Simulation summary

VCdLiF6 [P-31c, #163] by r²SCAN -> net magnetization 0.22 μB/atom
InPt4Gd [F-43m, #216], -0.75% biaxial strain in the (001) plane by PBEsol -> net magnetization 1.16 μB/atom
Li2MnO2 [P-3m1], +0.5% uniaxial strain along [0001] by PBE+U -> net magnetization 1.00 μB/atom
CuAu-I-type PdMn, +1.5% shear strain between [100] and [001] by PBEsol -> net magnetization 0.00 μB/atom
VBrCl [Cm], at 2 GPa by PBE0 -> net magnetization 0.00 μB/atom
tetragonal perovskite RuSrO3 [I4/mcm, #140] by PBEsol -> net magnetization 0.32 μB/atom [lab value: RuSrO3 (orthorhombic): saturation moment per atom = 0.28 μB (low temperature)]
VZr3C4 [Pm-3m, #221], on the lattice of Zr3TaC4 by PBEsol -> net magnetization 0.00 μB/atom
Ni6Pt5Mn [P4/mmm, #123], +2% biaxial strain in the (001) plane, other dimensions held by r²SCAN -> net magnetization 0.92 μB/atom
Cd2EuNa [P4/mmm, #123] by PBEsol -> net magnetization 1.81 μB/atom
Sn2NiCo2S2 [C2/m, #12], -2.25% biaxial strain in the (001) plane, other dimensions held by PBE -> net magnetization 0.14 μB/atom
pyrophanite (MnTiO3) [R-3], -4.5% biaxial strain in the (0001) plane by r²SCAN -> net magnetization 0.00 μB/atom
Ni3Pt2Co3 [Pm, #6], +1.5% uniaxial strain along [010] by PBEsol -> net magnetization 0.96 μB/atom
VGaSr3O7 [I4mm, #107] by PBE+U -> net magnetization 0.00 μB/atom
Fe5Ni [R-3m], +1.6% biaxial strain in the (11-20) plane, other dimensions held by PBE -> net magnetization 2.31 μB/atom
Co8W2NbTi [P3m1, #156], +1.5% biaxial strain in the (11-20) plane by PBEsol -> net magnetization 0.16 μB/atom
Co3Hf3Ge2Si [P-6, #174] by PBEsol -> net magnetization 0.03 μB/atom
FeGe2 [P4/mmm, #123] by r²SCAN -> net magnetization 0.57 μB/atom
Sr2LaRuO6 [R-3], -3% biaxial strain in the (11-20) plane by PBE -> net magnetization 0.30 μB/atom
NdLaB8C4 [I4/mmm, #139] by LDA (remark: not the ground state) -> net magnetization 0.23 μB/atom
Bi4Mn2CaSr [P4mm, #99] by LAK (remark: not the ground state) -> net magnetization 1.12 μB/atom
NbRuBa2O6 [P4/mmm, #123] by PBEsol -> net magnetization 0.10 μB/atom
half-Heusler MnNiSb [F-43m, #216], +2.4% uniaxial strain along [001], other dimensions held by PBEsol -> net magnetization 1.33 μB/atom [lab value: unstrained MnNiSb (cubic, F-43m): saturation moment per atom = 1.31 μB (low temperature)]
Mn3Sr2P4 [Ibam, #72] by PBE -> net magnetization 0.37 μB/atom
Fe3PtNi3 [R3m], +2.4% biaxial strain in the (0001) plane, other dimensions held by PBE -> net magnetization 1.50 μB/atom
CoCaO2 [P4/mmm, #123], +1.6% uniaxial strain along [100] by BLYP+U -> net magnetization 0.66 μB/atom
Sr2RuNbO6 [I4/m], +1.5% biaxial strain in the (001) plane, other dimensions held by PBEsol+D3(BJ)-ATM -> net magnetization 0.10 μB/atom
CrZr2B2 [P4/mbm, #127], +3% biaxial strain in the (001) plane by PBEsol (remark: not the ground state) -> net magnetization 0.19 μB/atom
TiCoGe [P-62m], +0.75% biaxial strain in the (0001) plane by PBE -> net magnetization 0.11 μB/atom
NiSi [Cmmm, #65], on the lattice of TiSi by LDA -> net magnetization 0.00 μB/atom
VAg3 [Pm-3m], +1% uniaxial strain along [111], other dimensions held by PBE -> net magnetization 0.90 μB/atom
rutile-type FeF2 by PBE0 -> net magnetization 0.00 μB/atom [lab value: FeF2 (amorphous): saturation moment per atom = 1.3 μB (film, approximate; saturated at high field, below 21 K, magnetization)]
VCuOTe [P4/nmm, #129] by PBE -> net magnetization 0.53 μB/atom